C6H8Br2N2Ni (space group P2/c) was studied in rVV10, where its electron effective mass equals 1.88 m_e. Within PBEsol, Ag2AuAl (space group P4/mmm) is found to have a lattice constant a of 2.907 Å, a lattice constant c of 7.724 Å, a density of 11.18 g/cm³ and a mean distance to the nearest neighbour of 2.784 Å.